Computed values

- O2Si, Si PKA, α-quartz structure, bonded to 4 O, 180-atom cell at 0 K, kicked about 3° off the line of one of its bonds, away from that neighbour, 66° from pointing at a bonded neighbour, 68° from the c axis, on a line that passes 1.4 Å from the Si atom 4.7 Å ahead, one trajectory after a recoil of 39.1 eV: r2SCAN molecular dynamics number of oxygen vacancies remaining 0.00, number of silicon vacancies remaining 1, residual misplaced atom count (interstitial, shifted or anti-site) 10, number of replacement atoms (excluding antisites) 0.00, final distance of the primary recoil atom from its original lattice site 3.8 Å